Calculated properties

LiCoIrSi [F-43m], 1 + 1 superlattice by DFT-LDA => bulk modulus K 231 GPa
trigonal Hg3ZnSeSTe2 [P3m1], superlattice, 1/1 stacking by GGA-PBEsol => E_f -0.21 eV/atom
δ-HfN by rev-vdW-DF2 => density of states within about 0.4 eV of the Fermi energy 0.298 states/eV per atom
PbCdSTe [R3m] by evGW0@r2SCAN => computed energy band gap 1.53 eV